First-principles data

Cu(dmap)2 adsorbed on Al/Cu-terminated θ-CuAl2(101), dmap: 1-dimethylamino-2-propoxide | r2SCAN+rVV10//rev-vdW-DF2 (remark: the same calculation in rev-vdW-DF2 missed its lab check on binding energies; a bond is so stretched that an adsorbate may be little more than its pieces; some starts fell apart, so it may be short-lived) | harmonic free energy of adsorption at 10 Pa (200 °C) -2.84 eV | harmonic free energy of adsorption at 10 Pa (300 °C) -2.56 eV | harmonic free energy of adsorption at 10 Pa (400 °C) -2.28 eV
AlN (wurtzite), Be content 8.33% and Hf content 8.33% of cation sites, zero pressure, single Al40Be4Hf4N48 SQS realization, uniform (no nucleation or domain walls) switching through the layered hexagonal structure | HSE06 on r2SCAN+rVV10 geometries | computed band gap (at the transition state) 3.42 eV
InAl3P4 in P-43m, Sr on Al's site, an ordered alloy | HSE (remark: a charge may not be stable; the host's gap may be too narrow; not checked against measurements) | transition level above valence band (+1/0) 0.04 eV | transition level below conduction band (+1/0) 2.36 eV
Zn2SnO4 (P4122) with F at 1.5×10²¹ cm⁻³ on 3.12% of O sites, neutral periodic dopants (3 Zn, 1 Sn neighbours), undoped r2SCAN lattice, 1 site symmetry, no spin-orbit | TASK on r2SCAN geometries (remark: the same calculation in HSE06 missed its lab check; another form is close in energy, and other methods may prefer it) | computed change in the band gap (undoped host with as many electrons in jellium) -0.055 eV | rise of the absorption edge (undoped host with as many electrons in jellium) 1.244 eV | optical effective mass (undoped host with as many electrons in jellium) 0.481 m_e | unscreened plasma energy (undoped host with as many electrons in jellium) 2.10 eV
amorphous In-Zn mixed oxide with a molar In-to-Zn ratio of 2:1, O atom (of those within 4 Å) whose 1s level changes most at an O vacancy (charge +2) | LAK ΔSCF on r2SCAN geometries (remark: not checked against measurements; a learned potential made the glass; some sites aren't minima in HSE06; some sites include a lasting rearrangement of the glass) | scatter (1σ) of the core-level O 1s binding-energy shift (over 35 sites) 0.39 eV
α-aluminum oxide, Rh atom occupying an Al lattice site, charge -3, spin 1/2, about C1 symmetry, nucleus: Rh with 3 O at 2.05 to 2.12 Å and 1 Al at 2.29 Å, part of the defect and with the most spin | r2SCAN on HSE06 geometries (remark: transition-metal guests' couplings missed their lab check; this charge is never the stable one; the orbital term is left out, and may be large) | isotropic ¹⁰³Rh hyperfine coupling a 108 MHz | axial ¹⁰³Rh hyperfine coupling b (A∥ = a + 2b) 23.0 MHz
amorphous In2O3 (a-In2O3), O atom (bonded to 3 In; to 4 In without the defect; 3.35 Å from the defect) at an O vacancy holding one H (charge +1; as H on metal; the missing O was bonded to 4 In; nearest metals In at 2.3 Å, In at 2.4 Å, In at 2.5 Å, In at 2.6 Å and In at 3.5 Å) | HSE06 on r2SCAN geometries (remark: such values missed their lab check; a learned potential made the glass) | quadrupole coupling C_Q of ¹⁷O 5.60 MHz
monoclinic hafnia in P21/c, vacancy on the O sublattice paired with a S atom occupying an O lattice site, charge -1, spin 1/2, on the O site with 3 Hf at a mean 2.08 Å and the O site with 3 Hf at a mean 2.08 Å, about C1 symmetry, nucleus: Hf with 5 O at 2.12 to 2.37 Å and 1 S at 2.37 Å, with the most spin | PBEsol on HSE06 geometries (remark: hardly checked against measurements for such a metal; this charge is never the stable one; the orbital term is left out, and may be large; the isotropic part lacks core polarization) | isotropic ¹⁷⁷Hf hyperfine coupling a 13.9 MHz | axial ¹⁷⁷Hf hyperfine coupling b (A∥ = a + 2b) -6.75 MHz
conversion of one PtF6(g) with 3 N2H4(g) to Pt(s), releasing 3 NHNH(g) and 6 HF(g) | ωB97M(2) with measured sublimation enthalpies (remark: the same calculation in ωB97M-V missed its lab check) | reaction enthalpy at 298 K -7.33 eV
reaction MoCp(CO)2(NO)* + O* → MoCp(CO)(NO)* + CO2* on Mo(321) precovered with 10.8 O per nm², supercell area of 1.67 nm² | optB88-vdW//rev-vdW-DF2 (remark: the same calculation in rev-vdW-DF2 missed its lab check on clean surfaces' barriers; the barrier may be too high, as the path starts above the reactants' lowest state; the layer rearranges into a higher form than its reference, and a lower one may exist) | activation barrier from the separately adsorbed reactants 3.00 eV
zirconium trialuminide in I4/mmm, unsupported (001) film with a thickness of 5.38 nm, made, D0₂₃ structure, 37 atomic layers, Al-terminated on both faces with the cut 2.14 Å above the next Al/Zr layer, 300 K, current along [010], projected onto atomic spheres | r²SCAN | share of the ballistic conductance carried by surface states (over 75% of their weight within 5 Å of the surface) 7 %
wurtzite AlN in P63mc, Ca on Al's site next to Sc on Al's site, charge +1, spin 1, about Cs symmetry, nucleus: Ca with 5 N at 2.18 to 2.75 Å, part of the defect, 2.22 Å from the atom with the most spin | HSE | quadrupole coupling eQVzz/h of ⁴³Ca -3.87 MHz | field-gradient asymmetry η 0.89 | net spin on the atom (in its Voronoi cell) 0.100 electrons | net s spin on the atom (in its PAW sphere) 0.018 electrons | net p spin on the atom (in its PAW sphere) 0.023 electrons | net d spin on the atom (in its PAW sphere) 0.069 electrons